1. TiNI* → TiI* + N* on TiN(100) (N/Ti-terminated): r2SCAN+rVV10//rev-vdW-DF2 (remark: the same calculation in rev-vdW-DF2 missed its lab check) activation barrier from the adsorbed reactant 3.30 eV
2. reaction Mo(CH2CHCH2)Cp(CO)* → MoCp(CO)* + CH2CHCH2* on Mo(321): optB88-vdW//rev-vdW-DF2 (remark: the same calculation in rev-vdW-DF2 missed its lab check) activation barrier from the adsorbed reactant 0.45 eV
3. amorphous InGaZnO4 (cooled at 3 K/ps), Ga atom (bonded to 5 O; 3.53 Å from the defect) at an O vacancy holding one H (charge -1; as H on metal; the missing O was bonded to 3 In; nearest metals In at 1.6 Å, In at 2.1 Å, In at 2.2 Å, Ga at 2.9 Å and Ga at 3.5 Å): DFT (r2SCAN) (remark: such values missed their lab check; a learned potential made the glass; metals trap two of the electrons, and in HSE06 such forms are almost never as stable as charge +1) quadrupole coupling C_Q of ⁷¹Ga -11.7 MHz, field-gradient asymmetry η 0.53
4. amorphous In-Ga-Zn oxide (In:Ga:Zn = 1:3:2), O vacancy (charge +1; the missing O was bonded to 2 Ga and 1 Zn; nearest metals Ga at 1.7 Å, Ga at 1.8 Å, Zn at 2.0 Å, Ga at 2.7 Å and Zn at 3.4 Å): hybrid DFT (HSE06) (remark: not checked against measurements; a learned potential made the glass) energy relative to the mean of the two neighbouring charge states (positive if this form is never stable) 0.82 eV
5. model SiOCH: methylated a-SiO$_2$, 2.8 Si-CH$_3$ nm⁻², 1.4 OH nm⁻², reaction O-H* + Ru(EtCp)2 → O-Ru(EtCp)* + EtCpH (Ru(EtCp)2 = bis(ethylcyclopentadienyl)ruthenium) at a full inhibitor layer of bis(dimethylamino)dimethylsilane (bound by SiMe2(NMe2)2 + H* → SiC4H12N* + C2H7N; 0.7 per nm²), 1.45 nm² cell, gas at 10 Pa: transition-state theory on ωB97M-V//r2SCAN+rVV10 (remark: not checked against measurements; an unconfirmed saddle; one patch of a glass that a learned potential made; the slab may have a lower form; with estimated vibrations) Arrhenius activation energy of the reaction from the adsorbed state (250 °C) 2.67 eV, log10 of the rate constant of the reaction from the adsorbed state in s⁻¹ (250 °C) -12.6, log10 of the reverse rate constant in s⁻¹ (250 °C) 6.9, log10 of the reaction probability per collision (250 °C) -23.5
6. t-Hf$_{0.5}$Zr$_{0.5}$O$_2$(100) (space group P42/nmc) between Ti-terminated TiN(111) electrodes in short circuit, 8 cation planes thick, ordered alloy, clamped to the polar phase's lattice, pseudocubic indices, fourfold axis in the plane along the polar phase's long axis, rock-salt TiN strained to fit the film, abrupt single-domain model: PBEsol with a finer k-mesh on r2SCAN+rVV10 geometries (remark: the same calculation in HSE06 missed its lab check) electron barrier (mean of both interfaces) 0.46 eV, hole barrier (mean of both interfaces) 3.79 eV
7. an adlayer of CH3CH(CH3)O on Al-terminated Al3Ti(110), 1.4 nm² cell: r2SCAN+rVV10//rev-vdW-DF2 (remark: not checked against measurements; the surface itself rearranges; at best metastable in rev-vdW-DF2; may be far too high, as forms that rebuild the surface were set aside) mean formation energy per adsorbate (7.1 per nm², against CH4(g), H2O(g) and H2(g)) 1.93 eV
8. a single Mo adatom on Cu(100) with Ag in a quarter of its top layer: r2SCAN+rVV10 (remark: the adatom is metastable, as it's lower once it enters or rearranges the surface; the added element's arrangement is assumed) energy change on exchange with a surface atom -0.228 eV
9. decomposition of adsorbed Mo((CH$_3$)$_3$CNH$_2$)(NH) to adsorbed Mo(NH) and (CH$_3$)$_3$CNH$_2$ on the (001) surface of β-Mo$_2$N terminated by molybdenum and nitrogen: optB88-vdW//rev-vdW-DF2 (remark: the same calculation in rev-vdW-DF2 missed its lab check; no saddle, and the path may rise further) energy of the proposed path's top above the adsorbed reactant 0.41 eV
10. NH$_3$ on H-terminated Si(110), all top-layer Si dangling bonds capped by H, coverage 0.80 per nm², intact: r2SCAN+rVV10 deformation energy of the surface 0.01 eV, deformation energy of the adsorbate 0.00 eV, interaction energy of the deformed adsorbate and surface -0.17 eV, nonlocal dispersion term of the adsorption energy -0.08 eV, zero-point energy change on adsorption 0.03 eV, highest harmonic wavenumber of the adsorbate 3587 cm-1
11. polar orthorhombic (Pca21) HfO$_2$ with Ba on 3.12% of the cation sites and compensating vacancies on 1.56% of the O sites, (001) film at -3% biaxial strain, one quasi-random Hf31BaO63 cell, single domain, axis 1 the long one and 3 along the polarization as counted from fluorite: DFT-LDA (remark: not checked against measurements) elastic constant C44 98 GPa, elastic constant C55 107 GPa, elastic constant C66 150 GPa
12. gaseous Hf(OSiH3)(CH3O)(MeCp)(CH3): ωB97X-D3(BJ) dipole moment 2.30 D
13. gas-phase reaction HF + SiCl(OSiH3)3 → HCl + SiF(OSiH3)3, second reactant: a molecular model of a chloride; surface modeled: silica: transition-state theory with Eckart tunneling on PBE0-D3(BJ)//ωB97X-D3(BJ) (remark: not checked against measurements) log10 of the rate constant in cm³ molecule⁻¹ s⁻¹ (100 °C, high-pressure limit) -30.0, log10 of the rate constant in cm³ molecule⁻¹ s⁻¹ (200 °C, high-pressure limit) -26.7, log10 of the rate constant in cm³ molecule⁻¹ s⁻¹ (300 °C, high-pressure limit) -24.4, log10 of the rate constant in cm³ molecule⁻¹ s⁻¹ (400 °C, high-pressure limit) -22.8
14. gas-phase dissociative electron attachment e⁻ + InMe(SiH3) → In(SiH3) + CH3⁻: PBE0-D3(BJ)//ωB97X-D3(BJ) (remark: not checked against measurements) thermochemical threshold energy at 0 K 1.34 eV
15. SiPh(OMe)3 adsorbed on β-Si3N4(0001) with 6.0 F and 6.0 NH per nm², coverage 0.67 per nm², intact: r2SCAN+rVV10 (remark: not checked against measurements) adsorption energy (negative if bound) -0.81 eV
16. MgO [Fm-3m], interstitial B, in the lowest form on its migration path: DFT (r2SCAN) (remark: not checked against measurements) relaxation volume (charge -1, Fermi level at the valence band top) 24.8 Å³, relaxation volume (charge -1, Fermi level at the conduction band bottom) 15.0 Å³
17. vacant O site with 2 additional F near the a-SiO$_2$/a-InGaZnO$_4$ interface (model #2), 6.6 Å into the amorphous InGaZnO4 from interface 1: DFT (r2SCAN) (remark: one site in one model; a nearby site is lower; a lower state of another sort isn't counted; a lower structure may be missing; not checked against measurements) binding energy (positive if bound) relative to 2 separate atoms of interstitial F 7.0 Å into the amorphous InGaZnO4 (Fermi level at the VBM of amorphous InGaZnO4) 2.55 eV, binding energy (positive if bound) relative to 2 separate atoms of interstitial F 7.0 Å into the amorphous InGaZnO4 (Fermi level at mid-gap of amorphous InGaZnO4) 3.63 eV
18. H⁻ production by DEA to gas-phase NHF2 with NF2 as the neutral fragment: CCSD(T)//ωB97X-D3(BJ) (remark: not checked against measurements) thermochemical threshold energy at 0 K 2.40 eV
19. pair of neutral Ga and Tc atoms in vacuum, lowest electronic state found, relative to the separate atoms: scalar-relativistic ωB97M-V (remark: not checked against measurements) interaction energy (2.2 Å apart) -1.217 eV
20. intermediate in the gas-phase formation of ScHBr$_2$ and Al(CH$_3$)$_2$Br from ScBr$_3$ and AlH(CH$_3$)$_2$ via ligand exchange, singlet, with both the old and the new bonds: ωB97X-D3(BJ) Sc-Br distance (bond that the reaction breaks) 2.54 Å, Sc-Br Mayer bond order (bond that the reaction breaks) 0.72, Al-H distance (bond that the reaction breaks) 1.71 Å, Al-H Mayer bond order (bond that the reaction breaks) 0.43, Sc-H distance (bond that the reaction forms) 1.92 Å, Sc-H Mayer bond order (bond that the reaction forms) 0.52
21. D019 ZrNi$_3$ [P6$_3$/mmc], r2SCAN structure: hybrid DFT (HSE06) ballistic conductance per area (across the (0001) plane) 0.450 ×10¹⁵ S/m², ballistic conductance per area (across the (10-10) plane) 0.212 ×10¹⁵ S/m², ballistic conductance per area (across the (11-20) plane) 0.213 ×10¹⁵ S/m², ballistic conductance per area (across the (10-11) plane) 0.348 ×10¹⁵ S/m²
22. C49 ZrSi$_2$(001)/C49 ZrSi$_2$(001) interface with 7.3 × 10¹⁴ F atoms/cm², listed from the bottom up, close-packed rows parallel: DFT (r2SCAN) (remark: an idealized interface; a lower structure may exist) mean Bader charge of the interlayer's F atoms -0.81 e, shortest F-Si distance 3.06 Å, shortest F-Zr distance 2.13 Å
23. fluorinated wurtzite ZnO(10-10), with 11.9 F per nm², band of the antisymmetric Zn-F stretch of F bonded to three Zn (mixed with the skeletal bend at Zn bonded to four F and O; skeletal bend at Zn bonded to two F and two O; 12 modes per cell), 1.3 nm² cell: DFT (PBEsol) (remark: not checked against measurements; less sure, as it couples to atoms that were held) infrared intensity (per cell, field normal to the surface) 20 km/mol
24. Ti(OMe)4 adsorbed on fluorinated monoclinic HfO2(-111), with 18.3 F per nm², coverage 0.76 per nm², intact: rev-vdW-DF2//r2SCAN+rVV10 (remark: not checked against measurements; counts from the monomer, though the vapour can be largely dimers; the surface is metastable, as it has a lower form; a bond of the surface opens) adsorption energy (negative if bound) -2.10 eV
25. regular Si-Si bond near the interface of SiO2 on relaxed Si0.25Ge0.75(001), 0.7 Å into the Si0.25Ge0.75 from interface 2, total charge 0, reaction: Si-Si + H2 → Si-H + H-Si: hybrid DFT (HSE06) (remark: one path at one site in one model; a route with other bond changes is lower; not checked against measurements) energy of the transition state relative to the neutral site alone and H2 in the gas 3.10 eV
26. the gas-phase dissociation TaCl4(OAc) → TaCl4 + OAc: B2GP-PLYP-D3(BJ)//ωB97X-D3(BJ) (remark: not checked against measurements) bond dissociation energy at 0 K 4.45 eV
27. W(110), with half a layer of O in threefold hollows (2×1), band of the symmetric W-O stretch of O bonded to three W (8 modes per cell), 1.1 nm² cell: rev-vdW-DF2 mean length of the stretching bonds 2.063 Å
28. gas-phase BHI fragmenting into BH and atomic iodine: B2GP-PLYP-D3(BJ)//ωB97X-D3(BJ) (remark: not checked against measurements) bond dissociation energy at 0 K 2.89 eV
29. a shorted capacitor of tetragonal (P4mm) PbZr0.5Ti0.5O3 (001) between IrO2-ended SrIrO3(001) electrodes, 17 cation planes thick, ending in PbO, ordered alloy, cubic perovskite SrIrO3 strained to fit the film, abrupt single-domain model: RPBE on r2SCAN+rVV10 geometries (remark: not checked against measurements; sensitive to spin) out-of-plane electric field in the film (negative if it opposes the polarization) -3.4 MV/cm
30. gas-phase reaction Mo(PhEt)2 → Mo(PhEt) + PhEt, PhEt: ethylbenzene: PBE0-D3(BJ) (remark: not checked against measurements) bond dissociation enthalpy at 298 K 351.2 kJ/mol, reaction entropy at 298 K and 1 bar 213 J/(mol K)
31. the reaction CH3CCHCCH3* → CH3CCHCCH2* + H* on Al/Sc-terminated Al3Sc(111): RPBE//rev-vdW-DF2 activation barrier from the adsorbed reactant 1.03 eV
32. wurtzite InN [P63mc], Sb on In's site: DD-RSH-CAM distance from the Sb atom to its nearest neighbour, N (charge +2) 2.02 Å, displacement of the Sb atom from the lattice site (charge +2) 0.01 Å